1. reaction Al(C2H5)2(EtCp)* → Al(C2H5)2* + (EtCp)* on Al/Ir-terminated IrAl(110): harmonic transition-state theory on RPBE//rev-vdW-DF2 log10 kf(200 °C) in s⁻¹ 6.3, log10 kf(300 °C) in s⁻¹ 7.5, log10 kf(400 °C) in s⁻¹ 8.4, log10 of the reverse reaction rate per site in s⁻¹ at unit coverages and 300 °C 4.4, log10 γ at 300 °C, γ = reaction probability per gas-surface collision -6.1
2. a-HfO₂ with OH coverage of 6.7 nm⁻², O atom (bonded to H and C; donating an H bond to O) of intact adsorbed HCOOH, at a coverage of 0.84/nm²: HSE06 ΔSCF on r²SCAN+rVV10 geometries (remark: its lab check passed, but had no case like this; one small patch, and a learned potential made the glass; at best metastable, as a reacted form is lower) EB(O 1s) (adsorbate-free surface E_vac = 0, calibrated to one experimental line) 538.33 eV, XPS chemical shift of O 1s from the substrate component 3.98 eV